Computed values

Al5In3N7P (P3m1), neutral In_Al center (site 5 of 5), 48-atom supercell by r²SCAN => mean outward shift of the defect site's first shell of neighbours 0.161 Å, largest shift of a host atom 0.375 Å
Hg2CdMgSe4 (P-1) by r²SCAN => hole mass (harmonic mean over directions) 0.649 m_e
CuNiCo4 (P3m1) by r2SCAN+rVV10 => density of states within about 0.4 eV of the Fermi level 0.699 states/eV per atom, spin polarisation near the Fermi level -61.52 %, largest spin moment on one atom 1.883 μB
GaNbZr (I4/mmm), Al_Ga center, 1 out of 10 by r2SCAN+SOC => density of states within about 0.4 eV of the Fermi level 0.754 states/eV per atom
ZnMoZrHf (F-43m), (110) surface, film 4.7 angstroms in thickness by PBEsol+DMFT => largest lasting moment of a d shell in the paramagnet 0.160 μB, largest instantaneous moment of a d shell 1.770 μB, mass enhancement of the quasiparticles 1.039
Mn2RhVSe8 (P-1) by r2SCAN+rVV10 (remark: doubtful: it includes the strain energy of another functional's geometry) => formation energy -0.64 eV per atom
InS (indium monosulfide) (R-3m) by LDA => electron effective mass 0.14 electron masses; vs lab value: InS (orthorhombic, Pnnm): electron mass 0.4 m_e
Cu6CaO8 (Fm-3m) by PBEsol+U => density of states within about 0.4 eV of the Fermi level 0.445 states/eV per atom